Simulation summary

oxygen-vacancy–fluorine complex near the interface of an amorphous Al2O3 film on amorphous InGaZn4O7, 5.2 Å into the amorphous Al2O3 from interface 1 | HISS (remark: one site in one model; a nearby site is lower; a lower state of another sort isn't counted; includes a wider rearrangement of the stack; a lower structure may be missing; not checked against measurements) | passivation reaction energy (negative if exothermic) exchanging atoms with F2 molecules (Fermi level at mid-gap of amorphous InGaZn4O7): -3.07 eV | passivation reaction energy (negative if exothermic) from HF, releasing 1/2 H2 (Fermi level at mid-gap of amorphous InGaZn4O7): -0.03 eV
oxygen-vacancy–fluorine complex near the interface of an amorphous Al2O3 film on amorphous In3GaZn2O8, 0.4 Å into the amorphous Al2O3 from interface 2 | HSE06 (remark: one site in one model; a nearby site is lower; a lower state of another sort isn't counted; includes a wider rearrangement of the stack; a lower structure may be missing; not checked against measurements) | passivation reaction energy (negative if exothermic) exchanging atoms with F2 molecules (Fermi level at mid-gap of amorphous In3GaZn2O8): -3.32 eV | passivation reaction energy (negative if exothermic) from HF, releasing 1/2 H2 (Fermi level at mid-gap of amorphous In3GaZn2O8): -0.42 eV
O vacancy with added F near the interface of SiO2 on the polar faces of 4H-SiC, 0.9 Å into the amorphous SiO2 from interface 1, the Si face, (0001), of 4H-SiC against SiO2 | HISS (remark: one site in one model; not checked against measurements) | passivation reaction energy (negative if exothermic) exchanging atoms with F2 molecules (Fermi level at mid-gap of 4H-SiC): -4.80 eV | passivation reaction energy (negative if exothermic) from HF, releasing 1/2 H2 (Fermi level at mid-gap of 4H-SiC): -1.76 eV
O-deficient site (V_O) with 2 F added, close to the a-HfO2/a-InGaZn4O7 interface, 0.6 Å into the amorphous InGaZn4O7 from interface 1 | HSE06 (remark: one site in one model; a nearby site is lower; a lower state of another sort isn't counted; includes a wider rearrangement of the stack; a lower structure may be missing; not checked against measurements) | passivation reaction energy (negative if exothermic) exchanging atoms with F2 molecules (Fermi level at mid-gap of amorphous InGaZn4O7): -5.01 eV | passivation reaction energy (negative if exothermic) from 2 HF, releasing H2 (Fermi level at mid-gap of amorphous InGaZn4O7): 0.80 eV
an In dangling bond (backed by two As and one O) with added F near the interface of HfO2 on In-terminated InAs(001), 0.2 Å into the InAs from interface 1, the upper cation-terminated (001) face of InAs against HfO2 | r2SCAN (remark: one site in one model; the site was built around H, so may be tight; a lower structure may be missing; the passivant also bonds to other atoms; not checked against measurements) | passivation reaction energy (negative if exothermic) exchanging atoms with F2 molecules (Fermi level at mid-gap of InAs): -3.63 eV | passivation reaction energy (negative if exothermic) from HF, releasing 1/2 H2 (Fermi level at mid-gap of InAs): -0.82 eV
regular Si-Si bond with added F near the interface of SiO2 on Si(001), 0.2 Å into the amorphous SiO2 from interface 2 | HISS (remark: one site in one model; not checked against measurements) | passivation reaction energy (negative if exothermic) exchanging atoms with F2 molecules (Fermi level at mid-gap of Si): -3.02 eV | passivation reaction energy (negative if exothermic) from HF, releasing 1/2 H2 (Fermi level at mid-gap of Si): 0.02 eV
Si4O5N2 on (001)-oriented Si, Si dangling bond (backed by three Si, a centre of the Pb family) with added F near the interface, 0.9 Å into the Si from interface 1 | HSE06 (remark: one site in one model; the site was built around H, so may be tight; a lower structure may be missing; not checked against measurements) | passivation reaction energy (negative if exothermic) exchanging atoms with F2 molecules (Fermi level at mid-gap of Si): -4.34 eV | passivation reaction energy (negative if exothermic) from HF, releasing 1/2 H2 (Fermi level at mid-gap of Si): -1.44 eV
oxygen-vacancy–fluorine complex near the interface of an amorphous SiO2 film on amorphous InGaZnO4, 0.8 Å into the amorphous InGaZnO4 from interface 1 | HISS (remark: one site in one model; a lower structure may be missing; not checked against measurements) | passivation reaction energy (negative if exothermic) exchanging atoms with F2 molecules (Fermi level at mid-gap of amorphous InGaZnO4): -3.66 eV | passivation reaction energy (negative if exothermic) from HF, releasing 1/2 H2 (Fermi level at mid-gap of amorphous InGaZnO4): -0.62 eV